Computed values

Task: estimate the r2SCAN-L result for Ba2ScPd4Sb3 (space group P-4m2).
Answer: electronic density of states near the Fermi level (within about 0.4 eV) 0.573 states/eV per atom

Q: What does HSE06 hybrid DFT give for neutral interstitial F in rhombohedral CsClF6 (space group R-3) (24-atom cell, from the pure elements)?
A: The E_f is 0.4 eV.

Task: estimate the HSE06 hybrid DFT result for tetragonal La4Sb3Bi (space group I4/mmm) (remark: doubtful: it includes the strain energy of another functional's geometry).
Answer: E_form -1.5 eV atom⁻¹

Task: estimate the HSE06 hybrid DFT result for tetragonal GdMn2Si2 (space group I4/mmm) (remark: doubtful: it includes the strain energy of another functional's geometry).
Answer: E_form -0.3 eV atom⁻¹

Q: What does WC give for a Nb atom occupying a Mg lattice site in wurtzite MgTe (1 in 24) (remark: doubtful: it includes the strain energy of another functional's geometry)?
A: The substitution energy is 4.1 eV.

Q: What does MACE-MPA-0 (machine-learned potential) give for hexagonal Rb2NaAs (space group P63/mmc)?
A: The polycrystalline shear modulus in the Voigt-Reuss-Hill approximation is 7.24 GPa, the Young's modulus (Voigt–Reuss–Hill average) is 17.95 GPa, the c11 is 28.74 GPa, the c12 is 12.47 GPa, the c13 is 6.94 GPa and the c33 is 10.15 GPa.

Task: estimate the DFT (PBEsol) result for the (110) orthorhombic Hf3SiC surface (space group Cmcm) (13.0 Å film).
Answer: surface energy σ 2.7 J/m2

Q: What does HSE06 hybrid DFT give for the (100) tetragonal ordered W0.75Mo0.25 surface (space group I4/mmm) (4.5 Å film)?
A: The calculated energy band gap is 0.0 eV.

Task: estimate the PET-OMat-S (machine-learned potential) result for rhombohedral ScPd4Ga2Al (space group R-3m).
Answer: E_form -0.8 eV atom⁻¹

Task: estimate the r2SCAN meta-GGA result for InAlSe2 (space group C2/c).
Answer: average volume per atom 27 Å³/atom

Q: What does HSE06 hybrid DFT give for the neutral Hf vacancy (site 7 of 7) in monoclinic Hf7TaC6N2 (space group Cm) (48-atom cell)?
A: The electronic density of states near the Fermi level (within about 0.4 eV) is 0.127 states/eV per atom.

Q: What does DFT-LDA give for the (101) L10 VIr surface (space group P4/mmm) (13.1 Å film) (remark: doubtful: it includes the strain energy of another functional's geometry)?
A: The surface energy σ is 2.9 J/m2.

Q: What does DFT (PBEsol) give for orthorhombic ordered Si2.5Ge0.5C2 (space group Imm2)?
A: The E_form is 0.0 eV atom⁻¹.

Q: What does optB88-vdW give for a Zr atom occupying a Hf lattice site in tetragonal HfTaGe (space group I4/mmm) (25% Zr)?
A: The electronic density of states near the Fermi level (within about 0.4 eV) is 0.497 states/eV per atom.

Q: What does optPBE-vdW give for the (11-20) rhombohedral Mg2Pd3Sn2 surface (space group R3m) (11.2 Å film)?
A: The work function Φ is 4.4 eV.

Task: estimate the r2SCAN meta-GGA result for Al substituting for Cu in spinel GeCu2O4 (space group I41/amd) (1 in 8).
Answer: lattice parameter along the a axis 5.622 Å, c 9.195 Å, mean distance between the dopant and its 4 nearest neighbours 1.873 Å and change in cell volume per atom -4.361 %

Q: What does PET-OMAD-S (machine-learned potential) give for monoclinic ordered ZnSn0.25Si0.75P2 (space group C2)?
A: The average volume per atom is 20 Å³/atom.

Task: estimate the DFT (PBEsol) result for triclinic SiO2 (space group P1).
Answer: E_form -2.8 eV atom⁻¹
When SiO2 (low quartz (α-quartz), P3121) is measured, the formation enthalpy is -910.9 kJ/mol, or -3.147 eV/atom (298 K).

Q: What does r2SCAN meta-GGA give for a Ti atom occupying a Mn lattice site in tetragonal Mn2FeGe (space group P4/mmm) (1 in 16) (remark: doubtful: it relaxed to a cell whose proportions differ from the given one's by over 8%)?
A: The electronic density of states near the Fermi level (within about 0.4 eV) is 0.601 states/eV per atom, the degree of spin polarisation around EF is -4.01 %, the net magnetic moment of the simulation cell (spin only) is 62.2 μ_B and the maximum site-projected spin moment is 3.239 μ_B.

Task: estimate the HSEsol result for a neutral Cl vacancy (site 3 of 3) in CuFeCl3Br (space group P1) (24-atom cell) (remark: doubtful).
Answer: calculated width of the largest electronic gap close to EF 1.293 eV

Q: What does DFT (PBEsol) give for CsRbLi2Br4 (space group Imm2)?
A: The E_form is -1.8 eV atom⁻¹.

Q: What does DFT-LDA give for a sheet of MnSnSe4 (space group P2/m) (1 layer)?
A: The electronic density of states near the Fermi level (within about 0.2 eV) is 0.292 states/eV per atom, the degree of spin polarisation around EF is -9.35 % and the maximum site-projected spin moment is 2.885 μ_B.

Q: What does PET-OMat-S (machine-learned potential) give for orthorhombic Hf5C4N (space group Immm)?
A: The K0 is 241 GPa.

Task: estimate the DFT (PBEsol) result for a neutral Rh vacancy in Li2RhO2F (space group P-3m1) (54-atom cell).
Answer: net magnetic moment of the simulation cell (spin only) 3 μ_B and maximum site-projected spin moment 0.252 μ_B

Task: estimate the HISS result for the (10-10) surface of BaPdO3 (space group P63mc) (9.8 Å film).
Answer: calculated minimum direct band gap 4.441 eV

Task: estimate the SOGGA result for orthorhombic Ba2Sr2TiCoO8 (space group Amm2) (remark: doubtful: it includes the strain energy of another functional's geometry).
Answer: E_form -2.6 eV atom⁻¹

Q: What does DFT-LDA give for C substituting for O (4-fold site) in post-perovskite MgGeO3 (space group Cmcm) (1 in 30)?
A: The net magnetic moment of the simulation cell (spin only) is 1.999 μ_B and the maximum site-projected spin moment is 0.766 μ_B.

Q: What does rev-vdW-DF2 give for a 2D sheet of Pd5SnSe2?
A: The calculated energy gap between occupied and unoccupied states is 0.000 eV.

Q: What does r2SCAN+SOC give for a Cd atom occupying a Ti lattice site (15-fold site) in D88 Ti5Si3 (1 in 20)?
A: The substitution energy is 2.0 eV.

Q: What does r2SCAN+SOC give for a Ta atom occupying a Hf lattice site in tetragonal Hf2Si (space group I4/mcm) (1 in 16)?
A: The electronic density of states near the Fermi level (within about 0.4 eV) is 0.386 states/eV per atom.

Task: estimate the HSE06 hybrid DFT result for the (10-10) trigonal BaV2CoO8 surface (space group P-3) (8.9 Å film) (remark: doubtful: this k-mesh is coarse for a metal).
Answer: electron affinity 7.2 eV

Q: What does HSE06 hybrid DFT give for a Te atom occupying a Ti lattice site in tetragonal PbTiO3 (1 in 8)?
A: The calculated width of the largest electronic gap close to EF is 3.251 eV and the calculated energy gap between occupied and unoccupied states is 3.251 eV.